HSE06 on r²SCAN geometries run on amorphous oxide of Ga and Zn in the atomic ratio 1:2, H that isn't a hydroxyl's at an O vacancy holding one H (charge 0; with one electron trapped on metals) (remark: not checked against measurements; a learned potential made the glass; such forms are almost never the stable ones; some sites may ionize in a larger cell; some sites aren't minima in HSE06) finished: ¹H A_iso, averaged over the 7 sites where it is bonded to 2 Zn = 96 MHz
r²SCAN run on amorphous indium gallium zinc oxide with an atomic ratio of In:Ga:Zn = 1:1:4, Zn atom (bonded to 5 O; to 4 O without the defect; 3.98 Å from the defect) at an O vacancy (charge +2; the missing O was bonded to 4 Zn; nearest metals Zn at 1.9 Å, Zn at 2.0 Å, Zn at 2.2 Å, Zn at 2.5 Å and Zn at 3.4 Å) (remark: not checked against measurements; a learned potential made the glass; includes a lasting rearrangement of the glass; without the cell's charged background, about 0.2 eV higher per unit of positive charge; with the core hole its sign may differ) finished: initial-state ΔBE(Zn 1s) vs. the Zn mean in the defect-free film = 0.16 eV, defect-induced initial-state shift in the Zn 1s binding energy of the same atom = 0.40 eV